{"compound": "ABC-type thermal ALD of Mo on Mo(110) (A = MoOCl₃, B = O₂, C = NH₃)", "system": "doses: 10 Pa for 2 s then 100 Pa for 10 s then 100 Pa for 10 s, with 5 s purges", "method": "a mean-field microkinetic model on optB88-vdW//rev-vdW-DF2 (worse than guessing on published processes)", "remark": "this model missed its lab check; saturation is unsure, as dense layers rebuild the surface; no growth of Mo, with solid MoO2 favoured; that may be false, as this functional puts deposition too far uphill; the outcome rests on a by-product's vapour pressure, which is very unsure", "net Mo growth per cycle (100 °C) [atoms/nm²]": 0.00}